Crystal & Space group & System & Theory & Result \\
\hline
silver nickel fluoride (Ag2NiF4) & Pbam & at T = 300 K & r²SCAN+U & lattice thermal conductivity 1.4 W/(m K); isotopically pure lattice thermal conductivity 1.4 W/(m K); lattice thermal conductivity in 100 nm grains 1.3 W/(m K); lattice thermal diffusivity 0.48 mm²/s; isochoric heat capacity 2.89 MJ/(m³ K); heat capacity weighted anharmonic linewidth percent of frequency 7.8 \\
Na2Ti3O7-type Ti3Li2O7 & - & at T = 300 K & r2SCAN & lattice thermal conductivity (a) 2.6 W/(m K); lattice thermal conductivity (b) 6.8 W/(m K); lattice thermal conductivity (c) 5.0 W/(m K) \\
dysprosium molybdenum boride (DyMoB4) & Pbam & at T = 300 K & r2SCAN & lattice thermal conductivity (a) 30 W/(m K); lattice thermal conductivity (b) 28 W/(m K); lattice thermal conductivity (c) 36 W/(m K) \\
Sr2Ag2SbP & P-6m2 & at 300 K & r²SCAN+rVV10 & lattice thermal conductivity (a) 1.8 W/(m K); lattice thermal conductivity (b) 1.8 W/(m K); lattice thermal conductivity (c) 1.2 W/(m K) \\